{"compound": "non-crystalline HfO₂ bearing 6.7 OH nm⁻², then with Br in place of OH at 6.7 nm⁻²", "system": "recoil ejection of HfBr2 from the surface, kick along the outward normal to the group HfBr2 as a whole, which has 2 Hf-O and 1 Hf-Br bonds to the surface and whose Hf lies 2.07 Å below the highest atom, 1.19 nm² cell at 0 K", "method": "PBEsol on r2SCAN geometries", "remark": "not checked against measurements; a learned potential made the glass", "ΔE for removal of neutral HfBr₂ to infinity (all atoms frozen) [eV]": 11.66}
{"compound": "α-cristobalite SiO₂(101) with 4.9 F per nm², after adding 3.7 HF per nm²", "system": "recoil ejection of SiF2(OH) from the surface, kick along the outward normal to the group SiF2(OH) as a whole, which has 1 Si-O bond to the surface and whose Si lies 1.03 Å below the highest atom, 1.63 nm² cell at 0 K", "method": "DFT-r2SCAN", "bond length d_Si–O to the substrate before the impulse [Å]": 1.63, "intragroup Si-O bond length before the kick [Å]": 1.61, "⟨d(Si-F)⟩ within the group before the kick [Å]": 1.58, "intragroup O-H bond length before the kick [Å]": 0.99, "pre-recoil total Bader charge of the fragment [e]": 0.80, "pre-kick Bader charge of the kicked Si [e]": 3.24}